First-principles data

crystal; symmetry; functional; width of hyperbolic range [eV]; mean interband ε2 from 800 to 2500 nm
InTiS2; #166; r²SCAN; 0.33; 21
La2IrPd3Al4; P-4m2; r²SCAN; 0.00; 40
La2Ni5Cu5; #47; r²SCAN; 0.00; 41
TaPd8; I4/mmm; r²SCAN; 0.00; 39
CaCo2ZnGe2; #164; r²SCAN; 0.00; 22
Y4Se3; #166; r2SCAN+rVV10; 0.00; 42
SrMg5In2; Immm; r²SCAN; 0.00; 28
Ag3Zn4Ga2; #156; r²SCAN; 0.00; 70
Zn11GaSn; #12; r²SCAN; 0.00; 127
CaYPd5P2; #123; r²SCAN; 0.03; 37
LaIrSbO; P4/nmm; r²SCAN; 0.40; 5.5
ScNi5Zn7; Imm2; r²SCAN; 0.00; 42